crystal & space group & case & theory & remark & result \\
\hline
trigonal hafnium tantalum carbide (HfTa$_{3}$C$_{2}$) & P-3m1, #164 & - & r2SCAN meta-GGA & - & shear modulus 137 GPa; Young's modulus 344 GPa \\
monoclinic calcium iron nitride (Ca$_{11}$Fe$_{2}$N$_{10}$) & Cm, #8 & - & r2SCAN meta-GGA & - & bulk modulus 59 GPa \\
tetragonal tantalum vanadium oxide (TaVO$_{4}$) & I4$_{1}$md, #109 & - & r2SCAN meta-GGA & - & density 7.41 g/cm³; energy above competing phases -38 meV/atom; cohesive energy 6.92 eV/atom \\
tetragonal intermetallic Zr$_{5}$Al$_{3}$ & I4/mcm, #140 & - & r2SCAN meta-GGA & - & ratio of the second-greatest to the greatest of the three principal plasma energies 0.54; share of sunlight that a flat surface absorbs 43 %; transmittance of daylight through a film 10 nm thick 23 %; plasmonic quality −ε1/ε2 at 250 nm 0.0177; reflectance at 250 nm 35 %; contrast of the reflectance between polarisations at 250 nm 5 points \\
cubic ordered InSb$_{0.75}$As$_{0.25}$ & P-43m, #215 & - & r²SCAN+rVV10, with independent particles & - & film's extinction coefficient k at 193 nm 2.15; film's refractive index n at 193 nm 0.82 \\
hexagonal Cl1 H1 Mg1 S1 & P6$_{3}$mc, #186 & - & an optimally tuned hybrid (PBE-based) & - & calculated excess of the least direct gap over the band gap, by the optimally tuned hybrid 0.00 eV; tuned share of exact exchange at short range 44.2 %; spread of the Wannier function that it's tuned on 1.90 Å² \\
tetragonal ordered Ge$_{0.25}$Si$_{0.75}$ & P-4m2, #115 & - & HSE06 hybrid DFT & - & calculated band gap 0.91 eV \\
hexagonal intermetallic ThAl$_{2}$ & P6/mmm, #191 & - & r2SCAN meta-GGA & - & shear modulus 64 GPa; Young's modulus 156 GPa \\
Sc6Co5 & Immm & - & r2SCAN meta-GGA & - & formation energy -0.21 eV per atom \\
Li2GeS3 & Cmc21 & - & r2SCAN meta-GGA & - & volume 20.4 Å³ per atom \\
orthorhombic intermetallic ZrPd$_{2}$Cu & Pmmn, #59 & - & r2SCAN meta-GGA & - & shear modulus 58 GPa; Young's modulus 157 GPa \\
trigonal Ba1 Cu2 Ge1 S4 & P3$_{1}$21, #152 & - & phonons at Γ and the response to a field (r²SCAN) & - & static permittivity, as AMSET was given it 10.4; polar phonon's effective energy 27 meV \\
hexagonal indium aluminum selenide (InAlSe$_{3}$) & P6$_{1}$, #169 & - & r²SCAN+rVV10 with independent particles and HSE06's gap & - & spread of the onset of absorption between polarisations 0.09 eV; electronic permittivity by independent particles 6.33; limiting solar efficiency of a film 500 nm thick 6.8 %; absorption coefficient at 589 nm 0.00 per μm \\
LiBS2 & I-42d & start: r²SCAN, carriers: holes & G0W0@r²SCAN & - & hole mass by G0W0, in the lightest direction 0.40 mₑ; hole mass by G0W0, in the heaviest direction 0.61 mₑ; assured density-of-states mass of the holes by G0W0 0.51 mₑ; complexity factor of the holes by G0W0 1.0; assured complexity factor of the holes by G0W0 1.0 \\
rhombohedral lithium tantalum oxide (Li$_{2}$Ta$_{4}$O$_{11}$) & R-3c, #167 & - & r²SCANh & - & calculated least direct gap 5.00 eV; calculated band gap with spin-orbit coupling 4.70 eV; density 7.48 g/cm³; energy above competing phases 29 meV/atom \\
Hf3SnO8 & P1 & temperature: 300 & r2SCAN meta-GGA & - & lattice thermal conductivity along c at 300 K by the Boltzmann equation in r2SCAN 5.89 W/(m K) \\
trigonal thallium titanium fluoride (Tl$_{2}$TiF$_{6}$) & P-3m1, #164 & - & HSE06 hybrid DFT & - & calculated band gap 5.12 eV \\
monoclinic intermetallic Pd$_{6}$Ag$_{3}$Sn & P2/m, #10 & - & r2SCAN meta-GGA & - & bulk modulus 149 GPa \\
trigonal rubidium platinum carbide (Rb$_{2}$PtC$_{2}$) & P-3m1, #164 & - & r2SCAN meta-GGA & - & density 4.93 g/cm³; energy above competing phases -50 meV/atom; cohesive energy 4.64 eV/atom \\
orthorhombic dysprosium gallium sulfide (Dy$_{4}$GaS$_{2}$) & Cmcm, #63 & - & isotropic Eliashberg theory in r²SCAN & - & superconducting temperature by isotropic Eliashberg theory 0.4 K \\
trigonal Ba3 N4 O9 Si6 & P3, #143 & gap: G0W0, wavelength: 365, pitch: 164, height: 292 & r²SCAN with the gap of G0W0@r²SCAN, with independent particles & - & film's refractive index n at 365 nm 1.74; film's extinction coefficient k at 365 nm 0.00 \\
Fe8Ga2Ge & C2/m & (51-1) surface & r2SCAN meta-GGA & - & work function 4.64 eV \\
Dy3GaS6 & Cmc21 & - & a photodiode's simulation (drift-diffusion, with HSE06's gap and AMSET on r²SCAN's bands) & - & photodiode bandwidth 1.65 GHz; bandwidth-efficiency product 1.65 GHz; saturation current density 165.4 A/cm²; quantum efficiency at 355 nm 100 % \\
monoclinic Ag2 Hg1 Se2 Si1 Te2 & C2, #5 & (100) surface & r2SCAN meta-GGA & may be polar & surface energy 0.55 J/m² \\
tetragonal nickel manganese oxide (Ni$_{18}$MnO$_{20}$) & I4/mmm, #139 & - & r²SCAN+U & - & density 6.52 g/cm³; energy above competing phases 6 meV/atom \\
orthorhombic yttrium aluminum carbide (YAlC) & Cmcm, #63 & (011) surface & r2SCAN meta-GGA & - & work function 3.10 eV \\
SiAsS & P-1 & - & r²SCAN+rVV10 & - & lattice thermal conductivity in its best direction at 300 K by the Boltzmann equation in r2SCAN 19.64 W/(m K) \\
monoclinic Al9 B1 O19 Si2 & Cm, #8 & - & r2SCAN meta-GGA & - & calculated band gap 5.67 eV \\
trigonal ordered Mg$_{0.8}$Cd$_{0.2}$Te & P3m1, #156 & - & r²SCAN+rVV10 & - & lattice thermal conductivity in its best direction at 300 K by the Boltzmann equation in r2SCAN 6.63 W/(m K) \\
tetragonal Ag2 As1 Cu1 Se4 & I-4, #82 & (114) surface & r2SCAN meta-GGA & - & surface energy 0.32 J/m² \\
TiTa5C5 & C2/m & - & r2SCAN meta-GGA & - & volume 11.7 Å³ per atom \\
tetragonal ordered CdSn$_{0.5}$Ge$_{0.5}$P$_{2}$ & I-4, #82 & - & r2SCAN meta-GGA & - & net magnetic moment 0.00 μB per atom \\